* O_i in a-InGaZnO4, at a site where it rests at charge 0 as a peroxide ion, with O bonded to Ga at 2.04 Å, Zn at 2.16 Å, In at 2.27 Å, and O bonded to Ga at 2.06 Å, Ga at 2.15 Å, In at 2.42 Å, Fermi level at the conduction band minimum, against ½O2: HSE06 (remark: a learned potential made the glass; not checked against measurements, and a related check on crystals missed; one site in one model) defect formation energy E^f[X^q] for q = 0 0.81 eV, defect formation energy E^f[X^q] for q = -2 -0.79 eV
* a-In-Ga-Zn-O (In:Ga:Zn = 1:1:2) containing an F_i defect, site occupied as fluoride at defect charge -1, F lying 2.00 and 2.39 Å from two Zn cations and 2.49 Å from one In, electron chemical potential at the CBM, ½F2 reference state: HISS (remark: a learned potential made the glass; not checked against measurements; one site in one model) defect formation energy E^f[X^q] for q = -1 -3.60 eV
* SiCH3* on Ni(111): RPBE//rev-vdW-DF2 (remark: the same calculation in rev-vdW-DF2 missed its lab check) formation energy taking CH4(g), SiH4(g) and H2(g) as reference states -0.57 eV
* c-C(CH3)CH2CH2CH2CH2/Rh(111): rev-vdW-DF2 (remark: this method missed its lab check; some starts fell apart, so it may be short-lived) formation energy relative to CH4(g) and H2(g) 3.83 eV
* CN adsorbed on Mo(321) precovered with 9.0 C per nm², 1.11 nm² cell: RPBE//rev-vdW-DF2 (remark: the same calculation in rev-vdW-DF2 missed its lab check on clean surfaces; the surface itself rearranges; the layer rearranges into a higher form than its reference, and a lower one may exist; the search may have missed a lower arrangement of the layer; may include a further rebuilding of the surface) formation energy taking CH4(g), NH3(g) and H2(g) as reference states 1.74 eV, ΔE_ads relative to the clean surface (positive = weaker adsorption) 0.66 eV
* SiH3SiHSiH3 on the Co/Si-terminated (100) surface of CoSi: rev-vdW-DF2 (remark: this method missed its lab check) formation energy relative to SiH4(g) and H2(g) -3.50 eV
* TiHI3 adsorbed on Al-terminated γ-TiAl(110): RPBE//rev-vdW-DF2 (remark: the same calculation in rev-vdW-DF2 missed its lab check) formation energy, ΔE_form, using solid Ti, HI gas and H2 gas as references -4.84 eV
* acac adsorbed on Al/Ir-terminated IrAl(110), acac: acetylacetonate: RPBE//rev-vdW-DF2 (remark: the same calculation in rev-vdW-DF2 missed its lab check) formation energy taking CH4(g), H2O(g) and H2(g) as reference states 6.31 eV
* adsorbed cyclo[CH2CH2CH2CH2CH2CH] on the Si-terminated Mo3Si(110) surface: RPBE//rev-vdW-DF2 (remark: the same calculation in rev-vdW-DF2 missed its lab check) formation energy relative to CH4(g) and H2(g) 5.55 eV
* molecular H2 at an interstitial site in a-In-Ga-O (In:Ga atomic ratio 1:2), averaged over sites adjacent to voids, E_F at the CBM, relative to H2 gas: r²SCAN (remark: a learned potential made the glass; not checked against measurements) E_f(intact H2, q = 0) 0.24 eV
* AlClF adsorbed on the (110) facet of Al3Ta with Al as the terminating layer: optB88-vdW//rev-vdW-DF2 (remark: the same calculation in rev-vdW-DF2 missed its lab check) formation energy relative to Al(s), HCl(g), HF(g) and H2(g) -3.66 eV
* W monovacancy in a-WN, sample mean, one value per site: RPBE on r²SCAN geometries (remark: not checked against measurements; a learned potential made the glass; sites were chosen for an easy hop of the host's atom) E_form with bulk W as the reference 0.84 eV
* self-trapped holes (peroxide, charge state +2) in amorphous In-Ga-O (In:Ga = 2:1), located within a few Å of an O atom contributing to the VBM, whose bonds were originally 1.81 Å to Ga and 2.08 and 2.14 Å to In, ε_F at the CBM, relative to the defect-free host: DD-PBE0 (remark: a learned potential made the glass; not checked against measurements, and a related check on crystals missed; one site in one model) defect formation energy E^f[X^q] for q = +2 2.94 eV
* N_O in amorphous In-Ga-Zn-O (In:Ga:Zn = 3:1:1), site mean, E_F set to the CBM, μ values = ½E(N2) and ½E(O2): r²SCAN (remark: a learned potential made the glass; not checked against measurements, and a related check on crystals missed) defect formation energy E^f[X^q] for q = +1 5.11 eV, defect formation energy E^f[X^q] for q = -1 4.39 eV
* Ta(CH3O)3 adsorbed on the N-terminated (10-11) surface of ε-TaN: rev-vdW-DF2 (remark: this method missed its lab check) formation energy relative to Ta(s), CH4(g), H2O(g) and H2(g) -1.86 eV
* a-In-Ga-Zn-O (In:Ga:Zn = 2:1:3) containing an O_i defect, at a site where it rests at charge 0 as a peroxide ion, with O bonded to Zn at 1.95 Å, Zn at 2.13 Å, In at 2.24 Å, and O bonded to Zn at 2.02 Å, Ga at 2.16 Å, Zn at 2.47 Å, Fermi level at the conduction band minimum, against ½O2: HISS (remark: a learned potential made the glass; not checked against measurements, and a related check on crystals missed; one site in one model) defect formation energy E^f[X^q] for q = 0 0.74 eV